Relaxed structures from a DFT study of these cases:
- an O vacancy with added S near the interface of amorphous HfO2 on amorphous InGaZnO4
- an O vacancy near the interface of amorphous HfO2 on amorphous InGaZnO4

They can include metastable forms and reference structures, such as a clean host or a free molecule. Learned potentials proposed many of the starting structures, and made any amorphous part.

A periodic cell (Ga20Hf40In20O159SZn20, charge +2), relaxed in r2SCAN:
260
Lattice="11 0 0 0 11 0 0 0 26.3517" pbc="T T T"
O 7.856 1.014 0.068
O 5.961 8.415 0.135
In 1.664 9.312 0.252
O 5.15 0.111 0.503
O 4.269 5.737 0.455
O 3.372 8.269 0.715
Ga 0.841 4.308 0.777
O 10.311 5.534 0.844
Zn 5.236 2.061 1.05
In 9.469 2.149 0.954
O 0.177 7.942 1.122
O 7.593 9.758 1.543
Zn 6.957 7.494 1.588
O 7.144 5.416 1.693
In 4.82 9.56 1.851
In 9.67 9.565 1.885
O 0.723 10.291 1.868
In 1.87 1.038 1.97
O 1.798 5.372 2.019
Zn 7.245 0.574 2.101
O 0.763 2.845 2.055
O 3.654 2.149 2.226
Ga 8.959 5.501 2.25
In 3.609 6.59 2.299
O 8.778 7.452 2.275
O 6.656 2.415 2.361
Ga 0.637 6.789 2.497
O 9.251 0.816 2.653
O 9.214 3.652 2.671
O 5.35 7.739 2.794
Zn 2.919 3.749 2.945
Zn 6.192 4.196 2.936
O 3.192 10.441 2.858
O 1.963 7.83 3.169
O 5.837 10.85 3.421
O 4.49 4.856 3.467
O 10.434 5.937 3.634
Ga 1.602 9.617 3.61
Zn 4.23 0.931 3.741
In 0.095 3.872 3.833
Zn 8.148 2.444 3.89
O 10.337 9.293 3.938
O 1.231 0.615 4.117
O 7.68 5.991 4.502
In 9.133 7.608 4.523
In 10.203 0.381 4.619
O 1.984 4.018 4.631
In 5.809 7.203 4.764
O 3.687 6.818 4.936
Ga 6.845 10.387 4.862
O 6.759 3.29 5.022
O 7.314 8.663 4.991
O 8.179 0.693 5.23
O 10.206 2.632 5.214
O 3.75 1.748 5.407
O 2.083 9.439 5.461
In 3.674 4.802 5.564
Ga 7.29 4.824 5.877
In 2.047 0.629 6.113
Zn 5.438 2.167 6.092
Ga 3.022 8.007 6.128
O 5.668 5.618 6.309
O 6 0.096 6.351
O 9.955 7.536 6.464
O 10.987 10.753 6.51
O 4.788 8.468 6.7
Zn 0.426 8.812 6.776
Ga 10.674 3.063 6.952
Ga 7.774 0.985 7.094
O 0.119 4.777 7.417
O 8.388 4.901 7.356
O 1.86 7.439 7.417
Ga 4.913 10.129 7.485
O 1.034 1.929 7.633
O 3.324 4.478 7.582
Ga 9.811 6.111 7.565
O 6.507 2.262 7.699
Zn 5.602 6.972 7.716
O 3.19 10.744 7.72
O 9.233 2.169 7.766
Zn 1.788 5.608 8.081
O 8.508 10.617 8.092
In 10.45 0.418 8.454
O 7.268 7.261 8.65
In 7.859 3.483 8.897
O 0.66 9.576 8.854
O 5.81 10.386 9.05
Zn 2.068 2.278 9.191
O 4.585 6.412 9.242
In 7.642 9.169 9.242
Ga 4.26 4.499 9.253
O 10.338 6.707 9.296
Ga 2.44 10.009 9.264
Zn 5.58 1.386 9.419
O 3.985 2.632 9.521
O 3.718 8.893 9.949
O 6.169 4.454 9.996
O 2.458 5.399 10.078
Ga 10.979 8.343 10.065
O 2.259 0.47 10.335
O 7.261 1.956 10.256
O 10.177 0.951 10.438
O 9.154 3.98 10.495
In 6.423 6.565 10.509
Ga 3.229 7.137 10.492
O 9.358 9.056 10.612
Ga 9.744 5.697 10.733
O 1.29 2.768 10.945
O 1.475 7.896 11.066
O 6.581 8.753 11.086
Ga 5.006 9.827 11.051
O 5.208 0.644 11.306
In 8.364 0.594 11.304
Zn 0.732 0.574 11.559
In 3.523 1.773 11.58
Ga 1.811 4.399 11.588
O 8.285 6.42 11.568
Zn 6.885 3.313 11.692
O 4.628 6.727 11.837
O 0.109 5.234 11.879
O 3.619 3.86 11.954
In 10.09 3.17 12.26
In 8.645 8.42 12.546
O 0.474 9.963 12.627
Ga 4.597 5.132 12.735
O 4.282 9.382 12.715
O 8.15 2.182 12.799
Ga 1.169 8.309 12.958
O 8.292 10.51 13.04
O 6.309 4.532 13.096
O 10.947 1.55 13.22
O 10.48 7.484 13.348
Zn 5.549 8.12 13.318
O 2.871 1.048 13.419
O 1.374 3.942 13.531
O 2.087 6.718 13.499
Zn 7.887 5.712 13.573
O 7.259 7.538 13.778
O 9.527 4.531 13.917
Zn 10.363 10.725 13.935
Hf 0.307 5.696 14.066
Zn 3.397 10.282 14.143
Hf 1.557 2.157 14.44
Hf 7.678 1.099 14.538
O 4.163 5.365 14.492
O 1.996 8.845 14.805
O 5.889 2.38 14.884
O 4.74 8.21 15.202
Hf 3.123 6.97 15.3
O 9.184 10.947 15.436
Hf 5.639 4.405 15.479
O 0.862 0.347 15.59
O 7.469 5.203 15.609
O 6.357 10.998 15.601
O 8.625 2.369 15.751
O 2.958 2.572 15.931
O 0.226 2.884 15.87
O 1.702 5.557 15.867
O 10.255 6.021 15.856
Hf 9.311 4.243 16.122
O 3.855 10.664 16.07
Hf 4.784 1.486 16.35
Hf 5.625 9.405 16.474
Hf 1.286 9.65 16.592
Hf 10.207 1.232 16.684
O 5.227 6.033 16.744
O 7.347 8.256 16.728
O 10.825 8.27 17.015
O 5.315 3.415 17.211
O 2.452 7.802 17.183
Hf 7.038 6.322 17.45
Hf 0.575 6.37 17.398
Hf 1.778 3.36 17.484
O 10.789 4.253 17.72
O 8.295 4.691 17.87
Hf 9.006 8.932 17.88
O 10.387 10.584 17.876
O 5.631 1.02 18.13
O 2.235 10.266 18.233
O 0.896 1.767 18.321
O 9.212 1.936 18.34
O 5.1 9.345 18.466
O 3.271 2.376 18.588
O 2.023 5.169 18.551
O 7.837 10.399 18.567
O 8.283 7.29 18.834
Hf 3.218 8.587 18.994
Hf 5.311 2.874 19.215
O 10.618 6.212 19.231
Hf 9.547 3.772 19.325
Hf 2.327 0.869 19.568
Hf 9.462 0.419 19.687
S 5.793 6.645 19.758
O 1.548 7.85 19.827
Hf 6.125 10.754 19.757
O 9.853 9.002 19.91
O 7.117 3.07 20.042
O 4.096 6.902 19.951
Hf 1.268 5.731 20.353
O 4.876 1.26 20.515
O 0.438 0.203 20.558
O 0.343 3.972 20.629
O 8.668 5.031 20.626
Hf 9.225 6.959 20.612
O 3.089 9.952 20.563
O 9.622 2.167 20.821
O 4.389 3.855 20.764
O 7.856 0.099 20.938
Hf 0.571 9.173 21.13
O 2.28 1.984 21.325
O 5.84 9.637 21.476
O 10.989 7.057 21.74
Hf 4.453 5.653 21.813
Hf 0.358 2.224 21.873
Hf 7.594 3.737 21.912
O 7.959 7.761 21.949
O 2.368 5.936 22.018
Hf 4.162 2.317 22.32
O 6.347 5.233 22.349
Hf 4.009 9.343 22.425
O 9.992 9.58 22.525
Hf 7.797 9.723 22.466
O 1.967 8.733 22.583
O 4.041 0.271 22.899
O 6.174 2.508 22.901
O 4.787 7.425 22.962
O 8.64 5.289 23.119
O 3.991 4.244 23.248
O 8.762 2.723 23.34
O 0.587 0.774 23.441
O 0.427 3.357 23.536
Hf 1.378 6.99 23.488
Hf 7.18 6.671 23.605
O 8.444 0.023 24.034
O 7.055 8.735 24.114
O 3.239 2.097 24.329
Hf 9.716 4.248 24.421
Hf 10.344 10.4 24.41
O 10.92 6.017 24.548
O 6.081 0.303 24.579
Hf 7.291 1.965 24.608
O 3.833 9.326 24.586
O 2.812 6.379 24.718
O 5.737 5.873 24.876
O 0.537 8.608 24.882
Hf 4.101 0.3 24.985
Hf 1.195 1.991 25.03
Hf 3.941 4.343 25.254
O 8.293 6.493 25.387
Hf 4.444 7.438 25.39
O 8.201 3.573 25.679
O 5.508 3.08 25.756
Hf 7.221 9.997 25.813
O 10.758 0.722 25.908
Hf 10.05 7.237 25.913
O 9.238 9.231 25.902
O 10.745 3.224 25.995
O 2.214 3.667 26.044
O 2.337 0.405 26.166
Zn 6.856 4.898 26.211

A periodic cell (Ga20Hf40In20O159SZn20, charge +1, net moment 1 μB), relaxed in r2SCAN:
260
Lattice="11 0 0 0 11 0 0 0 26.3517" pbc="T T T"
O 7.785 1.009 0.07
O 5.984 8.372 0.124
In 1.67 9.295 0.246
O 5.11 0.065 0.485
O 4.276 5.697 0.457
Ga 0.798 4.336 0.741
O 3.376 8.249 0.726
In 9.419 2.196 0.89
Zn 5.203 2.008 1.017
O 10.322 5.602 0.959
O 0.172 7.961 1.127
Zn 6.946 7.509 1.625
O 7.558 9.757 1.573
O 7.133 5.425 1.716
In 1.837 1.04 1.928
In 4.796 9.554 1.86
In 9.652 9.589 1.881
O 0.706 10.292 1.859
O 0.718 2.845 2.005
O 1.792 5.355 2.011
Zn 7.227 0.585 2.095
O 3.623 2.143 2.203
O 6.61 2.421 2.339
Ga 8.93 5.521 2.325
In 3.586 6.587 2.28
O 8.766 7.472 2.303
Ga 0.6 6.763 2.478
O 9.227 0.85 2.636
O 9.188 3.665 2.684
O 5.329 7.737 2.805
Zn 2.9 3.756 2.91
Zn 6.154 4.189 2.919
O 3.167 10.438 2.854
O 1.928 7.812 3.169
O 5.813 10.863 3.425
O 4.467 4.856 3.468
Ga 1.58 9.608 3.598
Zn 4.195 0.939 3.727
O 10.426 5.944 3.684
In 0.086 3.862 3.807
Zn 8.123 2.438 3.857
O 10.326 9.319 3.94
O 1.227 0.624 4.108
O 7.689 6.002 4.5
In 9.137 7.632 4.543
In 10.201 0.407 4.606
O 1.975 3.999 4.614
In 5.8 7.204 4.769
O 3.678 6.812 4.948
Ga 6.839 10.397 4.851
O 6.757 3.292 5.011
O 7.304 8.671 4.995
O 8.178 0.698 5.226
O 10.222 2.633 5.217
O 3.749 1.754 5.405
O 2.076 9.435 5.456
In 3.659 4.791 5.554
Ga 7.296 4.823 5.866
In 2.047 0.63 6.103
Zn 5.441 2.167 6.087
Ga 3.021 8.009 6.132
O 6.001 0.108 6.343
O 5.675 5.618 6.304
O 9.955 7.554 6.485
O 10.992 10.761 6.503
O 4.792 8.468 6.699
Zn 0.436 8.82 6.781
Ga 10.688 3.069 6.951
Ga 7.78 0.994 7.092
O 8.394 4.909 7.349
O 0.128 4.783 7.422
O 1.866 7.443 7.429
Ga 4.925 10.132 7.478
O 1.05 1.935 7.638
O 3.332 4.475 7.581
Ga 9.819 6.115 7.572
O 6.515 2.271 7.694
Zn 5.622 6.972 7.716
O 3.198 10.74 7.712
O 9.242 2.179 7.766
Zn 1.799 5.609 8.091
O 8.517 10.627 8.093
In 10.464 0.42 8.443
O 7.278 7.269 8.662
In 7.864 3.495 8.898
O 0.684 9.581 8.86
O 5.826 10.392 9.034
Zn 2.089 2.285 9.196
O 4.588 6.426 9.233
In 7.647 9.182 9.248
Ga 4.273 4.511 9.256
O 10.355 6.706 9.303
Ga 2.466 10.021 9.269
Zn 5.583 1.374 9.428
O 4.006 2.644 9.541
O 6.183 4.478 9.997
O 3.728 8.908 9.991
O 2.481 5.388 10.085
Ga 0.001 8.343 10.067
O 2.281 0.482 10.335
O 7.252 1.977 10.258
O 10.204 0.956 10.419
O 9.167 3.991 10.496
In 6.427 6.584 10.53
Ga 3.241 7.137 10.496
O 9.382 9.062 10.605
Ga 9.761 5.705 10.748
O 1.332 2.772 10.96
O 1.487 7.874 11.076
O 6.595 8.76 11.089
Ga 5.011 9.804 11.12
O 5.201 0.624 11.311
In 8.388 0.626 11.283
Zn 0.749 0.577 11.548
In 3.54 1.788 11.6
Ga 1.835 4.405 11.613
O 8.303 6.437 11.579
Zn 6.909 3.35 11.701
O 4.629 6.746 11.829
O 0.132 5.235 11.891
O 3.642 3.877 11.999
In 10.116 3.191 12.28
In 8.662 8.445 12.542
O 0.541 9.96 12.631
O 8.192 2.212 12.771
Ga 4.593 5.185 12.766
O 4.309 9.359 12.794
Ga 1.19 8.291 12.978
O 8.269 10.523 12.992
O 6.329 4.59 13.091
O 10.976 1.542 13.194
O 2.911 1.051 13.446
O 10.496 7.485 13.351
O 2.114 6.723 13.548
Zn 5.59 8.173 13.484
O 1.392 3.948 13.56
Zn 7.934 5.748 13.596
O 7.307 7.569 13.81
O 9.553 4.552 13.921
Zn 10.463 10.709 13.966
Hf 0.339 5.709 14.108
Zn 3.355 10.252 14.188
Hf 7.7 1.082 14.495
Hf 1.559 2.139 14.451
O 4.226 5.432 14.537
O 5.917 2.38 14.728
O 1.973 8.824 14.884
Hf 5.722 4.386 15.403
Hf 3.128 7.021 15.393
O 4.79 8.207 15.358
O 9.212 10.969 15.368
O 0.88 0.323 15.595
O 7.518 5.225 15.624
O 6.378 10.993 15.58
O 8.604 2.373 15.728
O 0.19 2.893 15.83
O 10.297 6.027 15.877
O 2.928 2.521 15.951
O 1.737 5.568 15.956
Hf 9.361 4.225 16.114
O 3.864 10.633 16.055
Hf 4.792 1.445 16.176
Hf 5.661 9.454 16.631
Hf 10.213 1.224 16.66
Hf 1.263 9.645 16.719
O 5.279 6.004 16.783
O 7.351 8.234 16.865
O 5.266 3.345 17.037
O 10.783 8.246 17.151
O 2.465 7.82 17.266
Hf 1.772 3.42 17.462
Hf 0.582 6.391 17.503
Hf 7.148 6.269 17.555
O 10.866 4.302 17.69
O 10.397 10.577 17.843
O 8.373 4.647 17.866
O 5.454 1.002 18.013
Hf 8.979 8.879 18.088
O 0.926 1.786 18.249
O 9.284 1.996 18.303
O 2.275 10.3 18.284
O 5.089 9.382 18.585
O 7.814 10.463 18.556
O 3.149 2.645 18.739
O 1.992 5.248 18.655
Hf 5.114 2.893 19.052
S 5.343 5.536 19.134
O 8.174 7.245 19.056
Hf 3.257 8.597 19.189
Hf 9.685 3.782 19.336
O 10.431 6.062 19.353
Hf 2.35 0.897 19.627
Hf 9.497 0.433 19.66
O 1.403 7.815 19.73
Hf 6.182 0.05 19.826
O 6.805 2.235 20.014
O 9.842 9.117 19.955
O 4.421 1.153 20.361
Hf 1.19 5.787 20.433
O 0.415 0.26 20.587
O 8.396 4.71 20.564
O 0.309 3.987 20.696
O 2.773 9.97 20.656
O 9.588 2.17 20.781
O 4.003 7.647 20.814
Hf 9.075 6.628 20.909
O 7.971 0.096 20.965
O 4.837 3.716 20.994
Hf 0.568 9.172 21.123
O 2.18 2.106 21.35
O 5.834 9.863 21.519
Hf 7.067 3.484 21.633
Hf 4.469 5.792 21.825
O 10.97 7.04 21.772
O 7.774 7.838 21.829
Hf 0.266 2.206 21.875
O 2.356 5.865 22.052
O 6.398 5.333 22.24
Hf 4.004 2.248 22.341
Hf 3.992 9.208 22.347
Hf 7.785 9.755 22.445
O 1.924 8.676 22.639
O 9.98 9.558 22.586
O 3.883 0.201 22.878
O 5.991 2.269 22.921
O 8.88 5.747 22.899
O 8.384 3.052 23.189
O 3.977 4.276 23.239
O 4.947 7.385 23.17
O 0.541 0.788 23.459
O 0.211 3.355 23.523
Hf 1.362 6.961 23.521
Hf 7.18 6.721 23.596
O 8.45 0.14 24.016
O 7.218 8.724 24.159
O 3.168 2.101 24.323
Hf 9.54 4.394 24.321
Hf 10.309 10.415 24.418
O 6.039 0.224 24.57
Hf 7.204 1.959 24.584
O 10.958 5.994 24.649
O 3.824 9.255 24.573
O 2.827 6.357 24.722
Hf 4.038 0.234 24.922
O 5.794 5.791 24.893
O 0.501 8.596 24.912
Hf 1.097 2.06 25.019
Hf 3.93 4.306 25.224
O 8.369 6.27 25.334
Hf 4.471 7.381 25.394
O 5.482 3.001 25.71
O 8.175 3.522 25.665
Hf 7.183 10.001 25.836
O 10.692 0.812 25.921
O 10.661 3.362 25.938
Hf 10.043 7.24 25.938
O 9.219 9.243 25.941
O 2.176 3.675 26.021
O 2.287 0.381 26.133
Zn 6.862 4.869 26.247

A periodic cell (Ga20Hf40In20O159SZn20, charge +1, net moment 1 μB), relaxed in r2SCAN:
260
Lattice="11 0 0 0 11 0 0 0 26.3517" pbc="T T T"
O 7.859 1.004 0.058
O 6.05 8.358 0.104
In 1.713 9.271 0.266
O 4.369 5.679 0.446
O 5.165 0.054 0.47
Ga 0.844 4.317 0.74
O 3.439 8.236 0.686
In 9.496 2.149 0.909
O 10.339 5.563 0.895
Zn 5.227 1.994 1.014
O 0.201 7.929 1.134
O 7.601 9.754 1.538
Zn 6.972 7.487 1.615
O 7.167 5.409 1.705
In 4.834 9.548 1.841
In 1.867 1.022 1.921
In 9.679 9.555 1.876
O 0.732 10.271 1.861
O 0.749 2.83 2.008
O 1.827 5.355 1.994
Zn 7.255 0.572 2.078
O 3.647 2.134 2.199
In 3.633 6.575 2.236
Ga 8.976 5.496 2.268
O 8.785 7.447 2.302
O 6.627 2.405 2.35
Ga 0.649 6.759 2.499
O 9.25 0.826 2.644
O 9.213 3.643 2.666
O 5.356 7.731 2.795
O 3.192 10.43 2.839
Zn 2.933 3.746 2.917
Zn 6.179 4.186 2.923
O 1.983 7.817 3.147
O 5.836 10.848 3.413
O 4.489 4.864 3.468
Ga 1.606 9.605 3.594
Zn 4.218 0.924 3.722
O 10.449 5.921 3.656
In 0.096 3.838 3.807
Zn 8.131 2.435 3.862
O 10.329 9.29 3.938
O 1.222 0.615 4.099
O 7.67 5.994 4.526
In 9.125 7.607 4.53
In 10.19 0.38 4.602
O 1.986 3.999 4.604
In 5.794 7.196 4.771
Ga 6.832 10.387 4.861
O 6.755 3.287 5.015
O 3.679 6.822 4.957
O 7.296 8.661 4.996
O 8.162 0.695 5.229
O 10.201 2.629 5.212
O 3.737 1.74 5.391
O 2.066 9.436 5.45
In 3.647 4.808 5.562
Ga 7.269 4.816 5.886
In 2.022 0.636 6.095
Zn 5.422 2.172 6.072
Ga 3.005 8.013 6.138
O 5.976 0.097 6.349
O 5.647 5.609 6.324
O 9.927 7.534 6.478
O 10.966 10.753 6.498
O 4.765 8.476 6.721
Zn 0.4 8.81 6.777
Ga 10.644 3.068 6.952
Ga 7.737 0.995 7.092
O 0.082 4.781 7.438
O 8.351 4.907 7.38
O 1.83 7.444 7.416
Ga 4.877 10.146 7.489
O 1.008 1.937 7.621
O 3.286 4.503 7.586
Ga 9.774 6.115 7.587
O 6.466 2.276 7.696
Zn 5.571 6.97 7.73
O 3.148 10.748 7.709
O 9.196 2.179 7.763
Zn 1.748 5.622 8.101
O 8.459 10.611 8.076
In 10.407 0.408 8.433
O 7.222 7.271 8.68
O 0.603 9.559 8.842
In 7.822 3.488 8.916
O 5.751 10.421 9.066
Zn 2.028 2.287 9.185
Ga 4.208 4.54 9.263
O 4.535 6.44 9.264
O 10.282 6.707 9.323
In 7.58 9.191 9.26
Ga 2.381 10.017 9.253
Zn 5.514 1.425 9.433
O 3.939 2.692 9.568
O 3.658 8.907 9.949
O 6.118 4.472 10.018
O 2.417 5.41 10.115
Ga 10.918 8.359 10.085
O 7.211 1.963 10.247
O 2.188 0.483 10.3
O 10.136 0.944 10.4
O 9.087 3.986 10.547
In 6.354 6.586 10.543
Ga 3.171 7.16 10.527
O 9.287 9.053 10.615
Ga 9.669 5.712 10.764
O 1.343 2.774 10.971
Ga 4.938 9.88 11.035
O 1.418 7.917 11.08
O 6.492 8.765 11.085
O 5.101 0.707 11.307
In 8.35 0.652 11.325
Zn 0.679 0.616 11.562
In 3.417 1.848 11.596
Ga 1.722 4.432 11.643
O 8.21 6.434 11.611
Zn 6.757 3.31 11.687
O 0.029 5.258 11.915
O 4.566 6.759 11.881
O 3.497 3.931 12.166
In 9.908 3.242 12.405
In 8.581 8.439 12.555
O 0.323 9.962 12.569
O 4.205 9.444 12.694
O 7.972 2.179 12.84
Ga 4.476 5.242 12.888
Ga 1.104 8.347 12.969
O 8.075 10.501 12.988
O 6.206 4.526 13.125
O 10.774 1.551 13.179
O 2.664 1.032 13.349
Zn 5.5 8.236 13.344
O 10.415 7.517 13.368
O 2.052 6.715 13.475
O 1.159 3.937 13.613
Zn 7.777 5.771 13.651
O 7.188 7.593 13.82
Zn 10.274 10.709 13.934
O 9.403 4.613 13.97
Hf 0.247 5.771 14.128
Zn 3.366 10.323 14.148
Hf 7.411 0.952 14.54
Hf 1.41 2.119 14.452
O 4.294 5.511 14.725
O 5.641 2.21 14.835
O 1.89 8.866 14.763
O 4.67 8.368 15.179
Hf 5.689 4.168 15.334
Hf 3.057 7.149 15.298
O 8.957 10.851 15.362
O 0.651 0.332 15.508
O 8.363 2.339 15.689
O 7.356 5.194 15.703
O 6.093 10.842 15.674
O 2.794 2.616 15.865
O 0 2.774 15.89
O 1.66 5.713 15.855
O 10.186 6.042 15.918
Hf 9.317 4.177 16.119
O 3.354 10.802 16.059
Hf 4.558 1.363 16.448
Hf 9.946 1.136 16.55
Hf 5.835 9.038 16.676
Hf 1.403 9.8 16.658
O 7.693 8.267 16.76
O 5.144 3.589 17.099
O 10.913 8.316 17.093
O 2.536 7.911 17.192
O 5.442 7.027 17.285
Hf 1.795 3.381 17.519
Hf 0.616 6.437 17.454
O 10.957 4.358 17.594
Hf 7.306 6.343 17.562
O 10.516 10.674 17.836
O 8.462 4.616 17.869
O 5.729 1.198 18.066
Hf 9.179 8.942 18.065
O 9.324 2.016 18.278
O 3.36 2.18 18.318
O 2.248 10.333 18.372
O 5.158 9.576 18.537
O 2.135 5.168 18.592
O 7.97 10.501 18.563
O 0.939 2.132 18.789
O 8.389 7.282 19.002
Hf 5.151 2.971 19.125
Hf 3.361 8.616 19.125
Hf 9.894 3.779 19.268
O 10.598 6.056 19.317
S 5.826 5.526 19.392
Hf 9.625 0.477 19.678
Hf 2.459 0.889 19.735
O 1.524 7.806 19.702
Hf 6.301 0.109 19.785
O 9.978 9.152 19.95
O 6.822 2.38 20.134
O 4.511 1.197 20.389
O 8.56 4.735 20.445
Hf 1.364 5.789 20.4
O 0.473 0.252 20.675
O 4.099 7.598 20.703
O 2.897 9.947 20.662
O 9.612 2.256 20.797
O 4.276 3.785 20.818
O 0.387 4.074 20.791
Hf 9.233 6.601 20.863
O 8.076 0.138 20.972
Hf 0.682 9.169 21.121
O 2.251 2.058 21.44
O 5.952 9.838 21.46
Hf 7.562 3.434 21.7
Hf 4.555 5.712 21.757
O 0.081 7.024 21.754
O 7.906 7.764 21.806
Hf 0.343 2.258 21.904
O 2.464 5.883 22.06
O 6.479 5.141 22.2
Hf 4.122 2.296 22.347
Hf 4.121 9.19 22.301
Hf 7.893 9.707 22.405
O 2.035 8.664 22.635
O 10.071 9.515 22.587
O 8.921 5.538 22.823
O 3.998 0.189 22.855
O 6.156 2.389 22.868
O 5.059 7.331 23.099
O 8.693 2.834 23.287
O 4.104 4.26 23.253
O 0.571 0.797 23.469
Hf 7.239 6.644 23.526
Hf 1.465 6.952 23.507
O 0.388 3.381 23.562
O 8.491 0.044 24.026
O 7.251 8.68 24.102
O 3.252 2.083 24.326
Hf 9.653 4.382 24.373
Hf 10.376 10.395 24.416
O 3.954 9.221 24.514
O 6.098 0.26 24.563
Hf 7.279 1.956 24.596
O 0.043 5.99 24.624
O 2.914 6.333 24.723
Hf 4.1 0.205 24.893
O 5.876 5.784 24.869
O 0.576 8.588 24.913
Hf 1.179 2.029 25.024
Hf 3.978 4.301 25.228
O 8.464 6.276 25.232
Hf 4.57 7.373 25.344
O 8.211 3.557 25.644
O 5.547 3.019 25.733
Hf 7.248 9.979 25.789
O 10.767 0.77 25.941
O 10.719 3.305 25.948
Hf 10.107 7.234 25.904
O 9.27 9.21 25.925
O 2.234 3.657 26.036
O 2.354 0.339 26.121
Zn 6.848 4.817 26.255
